First-principles data

Calculations on the Mn$_{\mathrm{Ga}}$–B$_{\mathrm{Ga}}$ pair in GaN (gallium mononitride) (defect charge +1, C1 point symmetry) with r2SCAN meta-GGA yield an average B–N bond length over 4 bonds to the defect B of 1.657 Å and a total magnetic moment (spin contribution) of 3 Bohr magnetons.